Computed values

## W(100) without adsorbates, one impact of a neutral 15 eV He atom, incident along the normal, on a line that passes 1.18 Å from W at the top and 1.37 Å from W 1.5 Å below the top, slab at 0 K, at the moment of the greatest force on the projectile
r²SCAN+rVV10 on r²SCAN geometries results
remark: not checked against measurements; one trajectory, not a mean
system potential energy measured from that of the unperturbed target and the free projectile: 10.93 eV

## p(2×2)-reconstructed clean Si(100) with buckled dimers, one impact of a neutral 15 eV Ar atom, normal incidence, aimed 0.1 Å from the topmost Si atom, impact parameters 0.10 Å to top-layer Si and 1.82 Å to Si lying 1.4 Å below the top, slab temperature 0 K, at maximum force on the projectile
RPBE on r²SCAN geometries results
remark: not checked against measurements; one trajectory, not a mean
system potential energy measured from that of the unperturbed target and the free projectile: 6.21 eV

## Pt(111) without adsorbates, one impact of a neutral 14.3 eV Xe atom, polar angle of incidence 45°, impact parameters of 0.44 Å and 1.89 Å with respect to two first-layer Pt atoms, surface temperature 0 K, evaluated when the force on the projectile peaks
RPBE on r²SCAN geometries results
remark: not checked against measurements; one trajectory, not a mean
system potential energy measured from that of the unperturbed target and the free projectile: 8.03 eV